First-principles data

amorphous HfO2 with 6.7 OH/nm², reaction O-H* + HfCp2Cl2 → O-Hf(C5H5)Cl2* + CpH (HfCp2Cl2 = dichlorobis(cyclopentadienyl)hafnium) at a full inhibitor layer of bis(dimethylamino)dimethylsilane (bound by SiMe2(NMe2)2 + H* → SiC4H12N* + C2H7N; 1.7 per nm²), less one molecule per cell,, 1.19 nm² cell
functional: rev-vdW-DF2//r2SCAN+rVV10
remark: not checked against measurements; from a constrained structure, not a true saddle; one patch of a glass that a learned potential made
ΔE‡ relative to the separated reactants: 1.10 eV
activation energy Ea referenced to the adsorbed state: 2.28 eV
ΔETS, inhibited minus uninhibited surface, each at its best site: 1.52 eV

one F atom replacing one O atom in amorphous In-Ga-Zn oxide (In:Ga:Zn atomic ratio 2:2:1), at an O site originally bonded to Ga at 1.87 Å, Ga at 1.90 Å, In at 2.33 Å, Fermi level at the conduction band minimum, against ½F2 and ½O2
functional: HISS
remark: a learned potential made the glass; not checked against measurements; one site in one model
charged-state formation energy (q = +1): -0.54 eV
charged-state formation energy (q = -1): 1.16 eV

cubic GaAs, As(i), charge 0, spin 1/2, about Cs symmetry, nucleus: As with 3 Ga at 2.35 to 2.73 Å and 1 As at 2.38 Å, part of the defect and with the most spin
functional: PBEsol on HSE06 geometries
remark: the isotropic part lacks core polarization; in a test radical the isotropic part was over 25% off the all-electron value
A_iso(⁷⁵As): -20.2 MHz
b(⁷⁵As) (anisotropic hf term, A∥ = a + 2b): 120 MHz

amorphous SiO2 with 4.1 OH/nm², tetrakis(ethylmethylamido)hafnium adsorbed on a full inhibitor layer of butylphosphonic acid (bound by BuPO3H2 + OH* → PC4H10O3* + H2O; 3.4 per nm²), 1.45 nm² cell
functional: ωB97M-V//r2SCAN+rVV10
remark: not checked against measurements; one patch of a glass that a learned potential made; the slab has a lower form
adsorption energy for molecular (undissociated) adsorption, negative if favorable: -1.11 eV